Calculated properties

formula & case & theory & remark & ¹⁷O quadrupole coupling C_Q (eQV_zz/h) [MHz] & quadrupole asymmetry parameter η \\
\hline
amorphous InGaZnO$_{4}$ & O atom (neighbours Ga at 1.97 Å (which has 4 O), Zn at 2.03 Å (5 O), In at 2.09 Å (5 O), In at 2.33 Å (4 O); 2.39 Å from the defect) at an O vacancy (charge 0; the missing O was bonded to 1 In, 2 Ga and 1 Zn; nearest metals In at 1.6 Å, Zn at 2.0 Å, Ga at 2.3 Å, Ga at 2.5 Å and Ga at 2.8 Å) & r²SCAN & such values missed their lab check; a learned potential made the glass; the sign means little, as η is near 1 & -1.78 & 0.88 \\